| formula | space group | system | method | remark | result | measured |
|---|---|---|---|---|---|---|
| Al3GaTe4 | I-42m | - | GGA-PBEsol | - | formation energy -0.11 eV per atom | - |
| CoNiSi4 | P4/mmm | - | GGA-PBE | - | volume 13.0 Å³ per atom | - |
| NaI | F4̄3m | - | HSE06@PBE | - | calculated band gap 4.68 eV | NaI (Fm-3m): band gap = 5.8 eV |
| CuAg₃In₃Sn | Pmm2 | - | PET-OMat-S (machine-learned potential) | - | highest zone-centre vibration of the computed cell 155.6 cm⁻¹; energy of mixing from Cu4In3Sn and Ag4In3Sn in the Pmm2 structure 19.43 meV/atom | - |
| PbSi₃C₄ | P3m1 | (112̄0)-oriented surface, 6.5 Å thick film | GGA-PBEsol | - | calculated band gap 0.41 eV | - |
| CaF2-type NiSi₂ | - | (111)-oriented surface, 6.2 Å thick film | LDA | - | density of states within about 0.2 eV of the Fermi level 0.427 states/eV per atom | - |
| LiCrS₂ | C2/m | - | GGA-PBEsol | - | calculated widest gap near the Fermi level 0.787 eV; calculated gap between filled and empty levels 0.787 eV | - |
| ScNbSe₄ | P2/m | - | rev-vdW-DF2 | - | calculated band gap 0.00 eV | - |
| CdZn4SSe4 | Cm | neutral Se interstitial, 30-atom cell | GGA-PBEsol | - | largest shift of a host atom 1.214 Å | - |
| Ti₃Co₃SiGe₂ | P6̄ | - | GGA-PBE | - | density of states within about 0.4 eV of the Fermi level 0.745 states/eV per atom | - |
| TaW2MoS8 | P-6m2 | neutral W vacancy, 36-atom cell | PBE+D3(BJ) | - | density of states within about 0.4 eV of the Fermi level 0.380 states/eV per atom | - |
| ordered Sn₀.₅Ge₀.₅O₂ | I4₁md | (110)-oriented surface, 7.0 Å thick film | PBE+D3 | - | ionization potential 8.09 eV | - |
| Ba2ScCAs | P-6m2 | (11-20) surface, 6.3 Å film | AM05 | - | work function 1.84 eV | - |
| Mo₃IrO₈ | R3̄ | neutral interstitial O (Oᵢ), pure-element reservoirs, 24-atom supercell | r²SCAN | doubtful: it includes the strain energy of another functional's geometry | formation energy 1.39 eV | - |
| wurtzite AlAs | - | (101̄0)-oriented surface, 13.9 Å thick film | LAK | - | electron affinity 3.58 eV | AlAs (zincblende, F-43m): electron affinity = 3.5 eV (298 K) |
| HfTa₂C₃ | Immm | neutral missing Ta atom (v(Ta)), 30-atom supercell | r²SCAN | - | density of states within about 0.4 eV of the Fermi level 0.218 states/eV per atom | - |
| FePd | P6₃/mmc | - | LDA | - | density of states within about 0.2 eV of the Fermi level 0.795 states/eV per atom; mean Fermi velocity 3.671 10⁵ m/s; spin polarisation near the Fermi level -61.14 %; largest spin moment on one atom 2.757 μB | FePd (CuAuI type, P4/mmm): ordered moment = 2.85 μB (for Fe) |
| NbSSe | P6₃mc | ultrathin sheet, 2-layer stack | LDA | - | density of states within about 0.2 eV of the Fermi level 0.904 states/eV per atom | - |
| Ga₂CS | R3m | Sb at the S position (Sb(S)), substitution level 1/7 | PET-OMAD-S+D3(BJ) (machine-learned potential) | - | substitution energy 2.82 eV | - |
| NiPS₃ | C2/m | ultrathin sheet, number of layers: 1 | PBE+D3(BJ) | not the ground state | mean distance to the nearest neighbour 2.123 Å; height between the outermost atoms 3.053 Å; lattice constant a 5.764 Å | - |
| HfPtS₂Se₂ | Pm | P at the Se position (P(Se)) (next to 2 Hf and 1 Pt), substitution level 1/8 | GGA-PBE | doubtful: it includes the strain energy of another functional's geometry | substitution energy 1.65 eV | - |
| Ga₃AlP₃As | R3m | (112̄0)-oriented surface, 5.8 Å thick film | GGA-PBEsol | - | ionization potential 5.38 eV | - |
| rutile VO2 | P42/mnm | - | r²SCAN | - | density of states within about 0.2 eV of the Fermi level 0.778 states/eV per atom | - |
| BiSb₃Te₆ | Cm | neutral missing Te atom (v(Te)) (site 2 of 6), pure-element reservoirs, 30-atom supercell | PBE+D3(BJ) | - | formation energy 1.64 eV | - |